DFT results

an O vacancy with one H inside, in amorphous InGaO (cation ratio In:Ga = 2:1) (18 electron-trapping sites sampled, Fermi level at the CBM) was studied in DD-PBE0 (remark: a learned potential made the glass; not checked against measurements), where its share of sites most stable in charge state +1 equals 100 %.

Within DFT-r2SCAN, an O vacancy with one H inside, in amorphous InGeO (cation ratio In:Ge = 5:1) (12 electron-trapping sites sampled, Fermi level at the CBM) (remark: a learned potential made the glass; not checked against measurements) is found to have a share of sites most stable in charge state +1 of 100 %.

Within DFT-r2SCAN, a-In-Hf-O (In:Hf = 5:1) containing an H_i defect (18 electron-trapping sites sampled, Fermi level at the CBM) (remark: a learned potential made the glass; not checked against measurements) is found to have a share of sites most stable in charge state +1 of 100 %.